Calculated properties

Compound & Symmetry & Case & Theory & Resistivity ρ at 300 K [micro-ohm cm] \\
\hline
ScZrSnN & P6$_{3}$mc & cell parameters taken from ScTiSnN & DFT-PBEsol & 15 \\